First-principles data

Calculations on Co(Ga) in GaN (gallium nitride) (charge 0, spin 2, about Cs symmetry, nucleus: Ga with 4 N at 1.94 to 1.95 Å, 3.18 Å from the atom with the most spin, mean of 2 alike, the lower in isotropic coupling's size of 2 such) with PBEsol on HSE06 geometries (remark: not a gapped ground state in this method) yield a quadrupole coupling eQVzz/h of ⁶⁹Ga of 1.42 MHz and a net spin on the atom (in its Voronoi cell) of 0.011 electrons.
Calculations on the reaction Si-Si + H2O → Si-OH + H-Si of one molecule with one Si-Si bond in amorphous H12Si108 (a-Si:H, 10 at.% H) (at the bond with the lowest transition state found) with rev-vdW-DF2 on r2SCAN+rVV10 geometries (remark: barely checked against measurements; a learned potential made the glass; probably about 0.2 eV too low, to judge by coupled cluster on molecules) yield an activation barrier (from the molecule's lowest state beside the bond) of 1.19 eV.
With harmonic transition-state theory on rev-vdW-DF2, we obtain for the surface reaction Nb(CH3)Cl2_ads → NbCl2_ads + CH3_ads on NbSi2(10-12), Si termination (remark: this method missed its lab check on barriers; the surface itself rearranges) a log10 of the forward rate constant in s⁻¹ (200 °C) of 6.0, a log10 of the forward rate constant in s⁻¹ (300 °C) of 7.3, a log10 of the forward rate constant in s⁻¹ (400 °C) of 8.2 and a log10 of the backward rate constant in s⁻¹ (300 °C, per site at unit coverages) of 3.7.
With r2SCAN, we obtain for an O atom (bonded to 2 In, 1 Ga and 1 Zn; 3.48 Å from the defect) at interstitial H (charge +1; as a hydroxyl; nearest metals In at 2.7 Å, Zn at 2.8 Å, In at 2.8 Å, In at 3.1 Å and In at 3.1 Å) in a-InGaZnO4 obtained at a quenching rate of 270 K ps⁻¹ (remark: such values missed their lab check; a learned potential made the glass; includes a lasting rearrangement of the glass) a quadrupole coupling C_Q of ¹⁷O of -2.97 MHz and a field-gradient asymmetry η of 0.48.